DFT results

We ran r2SCAN on HSE06 geometries on S substituting for O in wurtzite zinc oxide (space group P63mc, hexagonal) (charge +1, spin 1/2, about C1 symmetry, nucleus: Zn with 3 O at 1.95 to 1.96 Å and 1 S at 2.27 Å, 2.27 Å from the atom with the most spin) (remark: this charge is never the stable one; not fully relaxed; probably depends on the cell's size; sensitive to the k-mesh; the isotropic part lacks core polarization) and found that its ⁶⁷Zn Fermi contact parameter a is -5.87 MHz and its ⁶⁷Zn anisotropic hyperfine constant b (A∥ = a + 2b) is -0.91 MHz.
When Re on Ga's site in InGaZnO4 (space group P2/m) (Ga and Zn ordered in rows, charge +1, spin 3/2, about C1 symmetry, nucleus: Zn with 4 O at 1.95 to 1.98 Å, 3.52 Å from the atom with the most spin) is calculated with HSE06 (remark: the isotropic part lacks core polarization), the ⁶⁷Zn Fermi contact parameter a is 9.03 MHz and the ⁶⁷Zn anisotropic hyperfine constant b (A∥ = a + 2b) is 0.50 MHz.